LC-ωPBE-D3(BJ)/SMD//B3LYP-D4 with no outer waters and a literature proton hydration energy predicts that the reaction [Sb(C3H2O4)(OH)(H2O)] + H2O ⇌ [Sb(C3H2O4)(OH)2(H2O)]⁻ + H⁺ in aqueous solution (ligand, in any protonation state: malonate) (remark: the same calculation in ωB97M-V/SMD missed its lab check; the method's mean absolute error on like measurements is 4.1 log units) has an acid dissociation constant (pKa) at 25 °C of 8.2.
PBE0-D3(BJ)/SMD//B3LYP-D4 with 12 explicit outer waters gives the reaction [Cu(C6H6O7)(H2O)3](aq) ⇌ [Cu(C6H5O7)(H2O)3]⁻(aq) + H⁺(aq) (ligand, in any protonation state: citrate) (remark: the same calculation in ωB97M-V/SMD missed its lab check; the method's mean absolute error on like measurements is 2.2 log units) an acid dissociation constant (pKa) at 25 °C of 1.7.
ωB97M-V/SMD//B3LYP-D4 with 12 explicit outer waters gives the reaction [Sb(C2H4NO2)(OH)2(H2O)](aq) ⇌ [Sb(C2H4NO2)(OH)3]⁻(aq) + H⁺(aq) (ligand, in any protonation state: glycinate) (remark: this method missed its lab check; the method's mean absolute error on like measurements is 1.6 log units; a species may have a lower form) an acid dissociation constant (pKa) at 25 °C of 7.9 and a standard Gibbs free energy of reaction at 25 °C of 45.2 kJ/mol.
LC-ωPBE-D3(BJ)/SMD//B3LYP-D4 with no outer waters and a literature proton hydration energy predicts that the aqueous equilibrium [VF(H2O)5]²⁺ ⇌ [VF(OH)(H2O)4]⁺ + H⁺ (remark: the same calculation in ωB97M-V/SMD missed its lab check; the method's mean absolute error on like measurements is 4.1 log units) has an acid dissociation constant (pKa) at 25 °C of 0.1.
ωB97M-V/SMD//B3LYP-D4 with 12 explicit outer waters predicts that the reaction [NiCl2(H2O)4](aq) ⇌ [NiCl2(OH)(H2O)3]⁻(aq) + H⁺(aq) (remark: this method missed its lab check; the method's mean absolute error on like measurements is 1.6 log units) has an acid dissociation constant (pKa) at 25 °C of 10.2 and a standard Gibbs free energy of reaction at 25 °C of 58.2 kJ/mol.
r²SCAN-D4/SMD//B3LYP-D4 with no outer waters and a literature proton hydration energy predicts that the aqueous equilibrium [W(OH)4(H2O)2] ⇌ [W(OH)5(H2O)]⁻ + H⁺ (remark: the same calculation in ωB97M-V/SMD missed its lab check; the method's mean absolute error on like measurements is 4.0 log units) has an acid dissociation constant (pKa) at 25 °C of 9.9.
DLPNO-CCSD(T)/CBS//B3LYP-D4 plus ωB97M-V/SMD solvation with no outer waters and a literature proton hydration energy predicts that the aqueous equilibrium [Zr(OH)4(H2O)2] ⇌ [Zr(OH)5(H2O)]⁻ + H⁺ (remark: the same calculation in ωB97M-V/SMD missed its lab check; the method's mean absolute error on like measurements is 4.4 log units) has an acid dissociation constant (pKa) at 25 °C of 11.1.
PBE0-D3(BJ)/SMD//B3LYP-D4 with 12 explicit outer waters gives the reaction [GeF(OH)3(H2O)](aq) ⇌ [GeF(OH)4]⁻(aq) + H⁺(aq) (remark: the same calculation in ωB97M-V/SMD missed its lab check; the method's mean absolute error on like measurements is 2.2 log units) an acid dissociation constant (pKa) at 25 °C of 4.9.